## tetragonal CaNi4SiP2 [P4/mmm, tetragonal]
DFT (PBEsol) results
elastic modulus C33: 251.2 GPa
elastic modulus C44: 82.74 GPa
Poisson's ratio (Voigt–Reuss–Hill average): 0.310
longitudinal sound velocity vl (polycrystalline): 6.417 km s⁻¹
shear sound speed (polycrystalline): 3.365 km s⁻¹
θD^el: 474.7 K